DD-PBE0 on HSE06 geometries predicts that N on Ga's site in wurtzite GaN in P63mc (charge -1, spin 1/2, about Cs symmetry, nucleus: Ga with 4 N at 1.86 to 1.97 Å, 3.45 Å from the atom with the most spin) has a C$_{Q}$(⁶⁹Ga) of -26.9 MHz and a ∫(ρ↑ − ρ↓) dV over the atom's Voronoi cell of 0.001 electrons.

HSE gives the point defect $\mathrm{Ru_{Cd}}$ in zinc-blende cadmium sulfide in F-43m a PL FWHM (300 K, electron capture, initial charge +2) of 0.40 eV.

a collision-limit estimate on r2SCAN-D4//PBE0-D3(BJ) predicts that the gas-phase reaction SiCl3(OtBu) → SiCl2(OtBu) + Cl (remark: not checked against measurements) has an upper bound on log10(k∞/s⁻¹) at 200 °C of -32.7, an upper bound on log10(k∞/s⁻¹) at 300 °C of -24.0 and an upper bound on log10(k∞/s⁻¹) at 400 °C of -17.8.

CCSD(T)//ωB97X-D3(BJ) gives gaseous SiMe(NHMe) (name: methyl(methylamido)silicon) (remark: not checked against measurements) an IE_v of 8.25 eV and an adiabatic ionisation energy of 7.80 eV.

r²SCAN gives a Zn atom (bonded to 4 O; 3.99 Å from the defect) at interstitial H (charge -1; as a hydroxyl; nearest metals Zn at 2.5 Å, Ga at 2.7 Å, Ga at 2.8 Å, Zn at 2.8 Å and In at 2.9 Å) in amorphous InGaZnO$_{4}$ cooled from the melt at 3 K/ps (remark: not checked against measurements; a learned potential made the glass; metals trap two of the electrons, and in HSE06 such forms are almost never as stable as charge +1; without the cell's charged background, about 0.2 eV higher per unit of positive charge; with the core hole its sign may differ) a Zn 1s binding energy shift without final-state effects, relative to the Zn average in the defect-free film of -0.07 eV and an initial-state Zn 1s core-level binding energy shift relative to the same atom in the defect-free structure of -0.03 eV.

HSE06 ΔSCF on r2SCAN geometries gives the point defect $\mathrm{Ta_{Si}}$ in 4H-silicon carbide in P6$_{3}$mc (4H polytype, charge +1, on the Si site with 4 C at 1.88 to 1.89 Å, atom: C with 3 Si at 1.88 to 1.89 Å and 1 Ta at 2.02 Å, 2.0 Å from the defect) (remark: such values missed their lab check) a ΔE$_{B}$(C 1s) relative to the same site in the perfect lattice of 0.32 eV and a C 1s BE shift referenced to the mean over C sites in the pristine host of 0.29 eV.

rev-vdW-DF2 predicts that BHF* → BH* + F* on Mo(110) (remark: this method missed its lab check) has a transition-state energy relative to the adsorbed reactant of 1.14 eV.

HSE gives the ($\mathrm{P_{Ge}}$ + $\mathrm{V_{Si}}$) complex in zinc-blende SiGe (an ordered alloy, charge -1, spin 1, about C3v symmetry, nucleus: Si with 4 Ge at 2.40 to 2.41 Å, 6.23 Å from the atom with the most spin, mean of 6 alike) (remark: the ground state is unsure) a ∫(ρ↑ − ρ↓) dV over the atom's Voronoi cell of 0.018 electrons, a net s-electron spin within the atom's projector augmented-wave sphere of 0.001 electrons and a p-projected spin magnetization within the atom's PAW sphere of 0.007 electrons.

a collision-limit estimate on r2SCAN-D4//PBE0-D3(BJ) predicts that the gas-phase reaction PMe2(CF3) → PMe2 + CF3 (remark: not checked against measurements) has an upper bound on log10(k∞/s⁻¹) at 200 °C of -12.8, an upper bound on log10(k∞/s⁻¹) at 300 °C of -7.2 and an upper bound on log10(k∞/s⁻¹) at 400 °C of -3.3.

RPBE predicts that germanium in Fd-3m (under [110] uniaxial tensile stress) (remark: not checked against measurements) has an ε$_{eng}$ at peak tensile stress of 25 %.

GGA-PBEsol gives tetragonal (P42/nmc) ZrO$_{2}$ co-doped with 6.25 at.% Al and 6.25 at.% V (cation basis) (stress-free, Zr$_{28}$Al$_{2}$V$_{2}$O$_{64}$ SQS supercell, one configuration) (remark: not checked against measurements; the tetragonal cell is distorted, and is tetragonal only on average) an ε$_{∞}$ (mean) of 5.51.

scalar-relativistic CCSD(T) gives a free pair of neutral scandium and nickel atoms (lowest state found, E(AB) − E(A) − E(B)) (remark: not checked against measurements) an interatomic potential energy U(r) at r = 0.25 Å of 6664.1 eV, an interatomic potential energy U(r) at r = 0.3 Å of 4269.3 eV, an interatomic potential energy U(r) at r = 0.35 Å of 2876.6 eV, an interatomic potential energy U(r) at r = 0.4 Å of 2032.6 eV, an interatomic potential energy U(r) at r = 0.45 Å of 1484.2 eV and an interatomic potential energy U(r) at r = 0.5 Å of 1073.2 eV.

r2SCAN ΔSCF on r2SCAN+rVV10 geometries gives a C atom (in C2H5O; bonded to 2 H, O and C) of reacted EtOH (split into C2H5O (on Zn) and H (on O)) on hydroxylated wurtzite ZnO(0001), with 5.6 bridging OH per nm² (coverage 0.92 per nm²) (remark: the slab has an unscreened polarization field; the slab's own field lowers the top's lines by roughly 0.2 eV against the substrate's; other products may be lower) a C 1s binding energy (referenced to the vacuum level of the adsorbate-free surface, calibrated to one measured line) of 289.47 eV.

PBEsol on rescaled r2SCAN geometries predicts that a free-standing 0.62 nm thick (111) film of NiSi2 in Fm-3m (6 atomic layers, both faces Si-terminated and cut 0.78 Å above the next Ni layer, with 8 O atoms/nm² adsorbed in an ordered layer on the top face, 300 K, current along [1-21]) (remark: not checked against measurements) has a Sharvin conductance per width G$_{Sh}$/W at a Fermi-level offset of -0.2 eV of 2.44 G₀/nm, a Sharvin conductance per width G$_{Sh}$/W at a Fermi-level offset of -0.1 eV of 2.58 G₀/nm, a Sharvin conductance per width G$_{Sh}$/W at a Fermi-level offset of +0.1 eV of 3.70 G₀/nm and a Sharvin conductance per width G$_{Sh}$/W at a Fermi-level offset of +0.2 eV of 4.21 G₀/nm.

r2SCAN on r2SCAN+rVV10 geometries gives an N atom (bonded to 2 C and Si, and to Al of the surface; one of 2 alike) of intact adsorbed SiMe2(NMe2)2 on bare NiAl(110) (coverage 1.08 per nm²) (remark: the hole is probably overscreened in this small cell) a N Bader charge (core-hole state, incl. hole charge) of -1.36 e and a Bader electron gain ΔN of the adsorbate in response to core ionization (overestimates the transferred charge) of 0.35.

RPBE on rescaled r2SCAN geometries predicts that an excess oxygen atom in a-Ta$_{4}$N$_{5}$ (one supercell, highest-energy transition state of the easiest percolating path, with Ta atoms at 1.96, 1.96 and 2.07 Å, ZPE not included) (remark: not checked against measurements; for H in metallic glasses such barriers are mostly above the measured ones; a learned potential made the glass) has a permeation activation energy (per atom, referenced to gas-phase triplet O$_{2}$) of -0.52 eV and a diffusion activation energy of 2.75 eV.

r2SCAN+rVV10 predicts that TiI4/fluorinated α-Al2O3(0001) (15.3 bridging F nm⁻²) (coverage 0.73 per nm², intact) (remark: not checked against measurements) has an adsorption energy (negative if bound) of -0.45 eV.

PBE0-D3(BJ) predicts that gaseous TeMe (remark: spin-orbit coupling is treated only roughly) has a Te-C bond distance, center to ligand of 2.135 Å, a q$_{IAO}$ of the central Te of 0.12 e and a q$_{Bader}$(Te), central atom of 0.19 e.

DFT-LDA predicts that indium-doped wurtzite GaN (8.33% of cation sites) ((0001) film, -2% biaxial strain, one Ga$_{44}$In$_{4}$N$_{48}$ SQS) (remark: the same calculation in r2SCAN+rVV10 missed its lab check) has an ion-clamped dielectric constant perpendicular to c of 5.67 and an electronic contribution-only relative permittivity ε$_{∞}$,33, 3 ∥ c of 6.03.

transition-state theory on optB88-vdW//r2SCAN+rVV10 gives acetic acid adsorbed on bare Co(0001) (0.84 nm² cell, gas at 10 Pa) (remark: not checked against measurements) a log10 of the equilibrium fractional coverage by the intact molecule at 250 °C, ignoring reactions of -5.3.

HSE06-D3(BJ)//r2SCAN+rVV10 predicts that the reaction O-H* + RuCpEt(CO)2 → O-RuEt(CO)2* + CpH (RuCpEt(CO)2 = dicarbonyl(cyclopentadienyl)(ethyl)ruthenium) at a full inhibitor layer of bis(dimethylamino)dimethylsilane (bound by SiMe2(NMe2)2 + H* → SiC4H12N* + C2H7N; 0.7 per nm²) on methylated amorphous SiO$_{2}$ with 2.8 Si-CH$_{3}$/nm² and 1.4 OH/nm² (model of SiOCH) (supercell area of 1.45 nm²) (remark: not checked against measurements; one patch of a glass that a learned potential made; the slab may have a lower form) has a TS energy relative to separated reactants of 1.17 eV, an activation barrier relative to the adsorbed state of 1.89 eV, a change in transition-state energy due to the inhibitor (inhibited − uninhibited, most favorable site on each) of 0.64 eV, a ΔE$_{rxn}$ (separated reactants → adsorbed products) of 0.85 eV and a reaction energy including product desorption, relative to the separated reactants of 1.72 eV.

r²SCAN gives an O atom (neighbours Ga at 1.85 Å (which has 4 O), Ga at 1.93 Å (4 O), Zn at 1.97 Å (4 O); 3.58 Å from the defect) at an O vacancy holding one H (charge -1; as H on metal; the missing O was bonded to 2 In and 1 Ga; nearest metals Ga at 1.8 Å, In at 1.8 Å, In at 2.0 Å, Ga at 3.2 Å and Ga at 3.2 Å) in amorphous phase of In-Ga-Zn-O with 1:3:2 cation stoichiometry (remark: such values missed their lab check; a learned potential made the glass; it may ionize in a larger cell; metals trap two of the electrons, and in HSE06 such forms are almost never as stable as charge +1) a ¹⁷O NMR quadrupolar coupling parameter C_Q of 4.68 MHz and a quadrupole asymmetry parameter η of 0.47.

PBE0-D3(BJ)//ωB97X-D3(BJ) predicts that gaseous Ni(CO)3(NCMe) (name: (acetonitrile)tricarbonylnickel) (remark: not checked against measurements; the double hybrid and the other functionals disagree) has an IE_v of 7.25 eV, an adiabatic ionisation energy of 6.78 eV and an adiabatic electron affinity (anion is a weakly bound complex of fragments) of 1.05 eV.

LAK on r2SCAN geometries gives a Zn atom (neighbours O at 1.87, 1.91 and 1.96 Å; nearest metal Ga at 3.02 Å; 2.51 Å from the defect) at an O vacancy holding one H (charge 0; as H on metal; the missing O was bonded to 2 Ga and 1 Zn; nearest metals Ga at 1.9 Å, Zn at 2.5 Å, Ga at 2.7 Å, Zn at 3.1 Å and Zn at 3.2 Å) in amorphous In-Ga-Zn oxide (In:Ga:Zn = 1:1:2) (remark: a learned potential made the glass; this form is never the stable one in HSE06) a s-channel spin population in the atom's projector augmented-wave sphere of 0.003 electrons, a p-projected spin density integrated over the atomic PAW sphere of 0.009 electrons and a l = 2 spin population in the atom's PAW augmentation sphere of 0.010 electrons.